Cu3Au-type ZrPt3 was studied in r2SCAN, where its density equals 17.27 g/cm³, its energy above competing phases equals 14 meV/atom, its cohesive energy equals 6.79 eV/atom and its states at Fermi level equals 0.11 per eV per atom. Li3LaGa2 (space group C2/m, monoclinic) was studied in r2SCAN+rVV10, where its density equals 4.22 g/cm³, its energy above competing phases equals 43 meV/atom, its cohesive energy equals 2.90 eV/atom and its states at Fermi level equals 0.47 per eV per atom. Cs2Pd2Hg (space group Immm, orthorhombic) was studied in r2SCAN, where its density equals 7.34 g/cm³, its energy above competing phases equals 87 meV/atom, its cohesive energy equals 2.13 eV/atom and its states at Fermi level equals 0.31 per eV per atom. Within r2SCAN, KBaNi4P4 (space group Cmmm) is found to have a density of 4.86 g/cm³, an energy above competing phases of 8 meV/atom, a cohesive energy of 4.24 eV/atom and a states at Fermi level of 0.53 per eV per atom. GdIn3 (space group Pm-3m) was studied in r2SCAN, where its density equals 8.38 g/cm³, its energy above competing phases equals -108 meV/atom, its cohesive energy equals 3.33 eV/atom and its states at Fermi level equals 0.46 per eV per atom. Pb16Ti15GeO48 (space group I4/mmm) was studied in r2SCANh, where its density equals 8.41 g/cm³ and its energy above competing phases equals 38 meV/atom. MnAu8 (space group I4/mmm) was studied in r2SCAN, where its density equals 17.37 g/cm³, its energy above competing phases equals 11 meV/atom, its cohesive energy equals 3.50 eV/atom and its states at Fermi level equals 0.33 per eV per atom. ScSF (space group Pmmn, orthorhombic) was studied in optB86b-vdW, where its density equals 2.87 g/cm³ and its energy above competing phases equals 95 meV/atom. As measured, K2S2 (P-62m) has a density of 1.95 g/cm³. K2S2 (space group P-62m, hexagonal) was studied in r2SCAN+rVV10, where its density equals 1.98 g/cm³, its energy above competing phases equals -30 meV/atom and its cohesive energy equals 3.12 eV/atom. Within PBEsol, RbCeTe2 (space group R-3m) is found to have a density of 5.18 g/cm³ and an energy above competing phases of -57 meV/atom. orthorhombic YCoO3 was studied in r2SCAN+rVV10, where its density equals 6.42 g/cm³, its energy above competing phases equals -25 meV/atom and its cohesive energy equals 6.25 eV/atom. ordered Sn0.25Ge0.5Si0.25 (space group I-42d, tetragonal) was studied in r2SCAN, where its density equals 4.92 g/cm³, its energy above competing phases equals 38 meV/atom and its cohesive energy equals 3.88 eV/atom. Experimentally, Ag3SbS3 (P21/c) has a density of 5.98 g/cm³ (pyrostilpnite, calculated from unit cell, X-ray). pyrostilpnite Ag3SbS3 was studied in r2SCAN+rVV10, where its density equals 5.99 g/cm³, its energy above competing phases equals -12 meV/atom and its cohesive energy equals 3.27 eV/atom. Mn6Fe2Co (space group P21/m, monoclinic) was studied in r2SCAN, where its density equals 7.09 g/cm³, its energy above competing phases equals 132 meV/atom, its cohesive energy equals 3.66 eV/atom and its states at Fermi level equals 0.50 per eV per atom. TbRhPb (space group P-62m) was studied in r2SCAN, where its density equals 11.89 g/cm³, its energy above competing phases equals -72 meV/atom and its states at Fermi level equals 0.57 per eV per atom. Within r2SCAN, Hf20V20C29O (space group C2/m, monoclinic) (spin polarization neglected) is found to have a density of 9.75 g/cm³, a cohesive energy of 7.23 eV/atom and a states at Fermi level of 0.441 per eV per atom.